Formula; Case; Theory; Remark; Result
reaction Mo(C6H6)2* → Mo(cyclo[CCHCHCHCHCH])(C6H6)* + H* on Si-terminated tetragonal MoSi2(112) precovered with 4.8 H per nm²; slab area 1.65 × 10⁻¹⁴ cm² per cell; RPBE//rev-vdW-DF2; "the surface itself rearranges; any barrier to entering the layer is left out"; saddle-point energy with respect to the gaseous reactant 1.82 eV
unmodified copper (100); ordered monolayer of the carboxylic acid C13H10O2 (R-COOH → RCOO* + ½ H2, R = biphenyl-4-yl); rev-vdW-DF2; "not checked against measurements; a small difference, which magnifies errors"; "ΔE_rxn per additional molecule for a coverage change from 3.94 to 4.51 nm⁻² (exothermic if negative) -1.7 eV; ΔE_rxn per additional molecule for a coverage change from 4.51 to 5.26 nm⁻² (exothermic if negative) -0.9 eV"
H3PO4 attack on a SiF3-OSiH3 cluster representing SiO2 with Si–O bond rupture in aqueous medium; with 6 extra explicit water molecules and 1 M etchant, via an associative route; LC-ωPBE-D3(BJ)/SMD//B3LYP-D4; this method missed its lab check; "free energy of adduct intermediate IM3 with respect to the isolated reactants at 25 °C 16.6 kJ mol⁻¹; ΔG‡ of TS4 (Si–O bond scission) measured from the separated reactants at 25 °C 42.9 kJ mol⁻¹; G(product complex) − G(separated reactants) at 25 °C 29.1 kJ mol⁻¹"
rutile titanium dioxide; Os(Ti), charge +2, spin 1, about C2h symmetry, nucleus: Ti with 6 O at 1.90 to 2.10 Å, 3.65 Å from the atom with the most spin, mean of 2 alike; HSE06; -; "∫(ρ↑ − ρ↓) dV over the atom's Voronoi cell 0.010 electrons; l = 0 projected spin population in the atom's PAW sphere 0.001 electrons; site-projected net spin of p character (PAW sphere) 0.001 electrons; d contribution to the site's PAW-sphere spin magnetisation 0.008 electrons"